DFT results

a free-standing (110) film of 4 cation layers cut from non-polar orthorhombic (Pbcn) Hf0.5Zr0.5O2 (indexed on a 5.0 × 5.7 × 5.2 Å cell, Hf and Zr in alternate planes, with 3 H2O taken up on each face per 39 Å² cell) was studied in r2SCAN on r2SCAN+rVV10 geometries (remark: not checked against measurements), where its bulk energy difference ΔE, parent phase minus monoclinic (P21/c) phase equals 107.5 meV per cation.

Within LDA on r2SCAN+rVV10 geometries, a free-standing (111) film of 10 cation layers cut from polar orthorhombic (Pca21) HfO2 (polar axis c, bare) (remark: not checked against measurements) is found to have a bulk energy difference ΔE, parent phase minus monoclinic (P21/c) phase of 48.6 meV per cation and a vacuum level of the positively polarized surface relative to the negatively polarized surface of -4.21 eV.